Crystal, Case, Method, Remark, "Polar displacement at the film centre normalised to bulk, projected on the bulk polarisation direction [%]", "Magnitude of the cation off-centring relative to the anions, parallel to the surface, at the centre of the film [Å]", "Polar displacement of cations relative to anions at the film center, toward the positive surface [Å]"
"freestanding HfO2 membrane with (011) faces and 8 cation layers, derived from the polar oIII polymorph (Pca2_1)", "polar axis along c, 3 NH3 adsorbed on each surface per 37 Å² cell", r2SCAN+rVV10, not checked against measurements, 67, 0.205, 0.069